{"compound": "PbSnNb₂S₄ (lead tin niobium sulfide)", "space_group": "P-3m1", "system": "(0001) surface", "method": "r²SCAN+rVV10", "surface energy σ [J/m^2]": 0.59}
{"compound": "BaSrCaH₄Br₂ (112) surface", "space_group": "P4/nmm", "method": "r²SCAN", "surface energy σ [J/m^2]": 0.41}
{"compound": "Hf₃Pt₂CuIn₂Sb (101) surface", "space_group": "I-4m2", "method": "r²SCAN", "remark": "may be polar", "surface energy σ [J/m^2]": 1.81}
{"compound": "Hf₅Sb₄ (hafnium antimonide)", "space_group": "P6₃/mcm", "system": "(10-10) surface", "method": "r²SCAN", "surface energy σ [J/m^2]": 0.84}
{"compound": "Fe-Al compound FeAl", "space_group": "Imma", "system": "(101) surface", "method": "r²SCAN", "surface energy σ [J/m^2]": 2.03}
{"compound": "Zr-W-Re compound Zr₃WRe₅", "space_group": "R-3", "system": "(02-21) surface", "method": "r²SCAN", "surface energy σ [J/m^2]": 3.10}
{"compound": "GeSi₄H₂ (10-10) surface", "space_group": "P-3m1", "method": "r²SCAN+D4", "surface energy σ [J/m^2]": 1.14}
{"compound": "Sc₂Se₂S (10-1) surface", "space_group": "C2/m", "method": "r²SCAN", "surface energy σ [J/m^2]": 0.49}
{"compound": "Lu-Ru-Al compound Lu₂RuAl", "space_group": "P4/mmm", "system": "(102) surface", "method": "r²SCAN", "surface energy σ [J/m^2]": 1.56}
{"compound": "Ge2SeS", "space_group": "R3m", "system": "(0001) surface", "method": "r²SCAN+rVV10", "surface energy σ [J/m^2]": 0.15}
{"compound": "NaTaSeS (10-11) surface", "space_group": "P6₃mc", "method": "r²SCAN+rVV10", "remark": "may be polar", "surface energy σ [J/m^2]": 1.04}
{"compound": "Zn₂SnSiN₄ (110) surface", "space_group": "Pc", "method": "r²SCAN+rVV10", "remark": "may be polar", "surface energy σ [J/m^2]": 2.00}
{"compound": "Na3BeZn2P3", "space_group": "Cmcm", "system": "(112) surface", "method": "r²SCAN", "surface energy σ [J/m^2]": 0.70}
{"compound": "BaVO₂(PO₄)", "space_group": "P2₁/c", "system": "(100) surface", "method": "r²SCAN", "surface energy σ [J/m^2]": 0.55}
{"compound": "Ga₂(CN₂)₃ (11-20) surface", "space_group": "R-3c", "method": "r²SCAN", "surface energy σ [J/m^2]": 0.49}
{"compound": "ScWOs", "space_group": "Imma", "system": "(001) surface", "method": "r²SCAN", "surface energy σ [J/m^2]": 2.81}
{"compound": "BaThO₃ (barium thorium oxide)", "space_group": "R3c", "system": "(01-12) surface", "method": "r²SCAN+rVV10", "surface energy σ [J/m^2]": 0.98}
{"compound": "Lu₃Mg₂GaHf₂O₁₂ (101) surface", "space_group": "I4₁/acd", "method": "r²SCAN", "remark": "may be polar", "surface energy σ [J/m^2]": 1.68}
{"compound": "CoBi3", "space_group": "P21/c", "system": "(011) surface", "method": "r²SCAN+rVV10", "surface energy σ [J/m^2]": 0.33}
{"compound": "Ti2Os", "space_group": "P-3m1", "system": "(10-10) surface", "method": "r²SCAN", "surface energy σ [J/m^2]": 2.69}
{"compound": "TaSe₃ (tantalum selenide)", "space_group": "P2₁/m", "system": "(101) surface", "method": "r²SCAN+D4", "surface energy σ [J/m^2]": 0.26}
{"compound": "La-Cu-Sn compound La₃Cu₄Sn₄", "space_group": "Immm", "system": "(010) surface", "method": "r²SCAN", "surface energy σ [J/m^2]": 1.03}
{"compound": "Ta3Al2C", "space_group": "P4132", "system": "(111) surface", "method": "r²SCAN", "surface energy σ [J/m^2]": 2.61}
{"compound": "Ba₂IrTaO₆ (barium iridium tantalum oxide)", "space_group": "Fm-3m", "system": "(211) surface", "method": "GGA-PBEsol", "surface energy σ [J/m^2]": 1.53}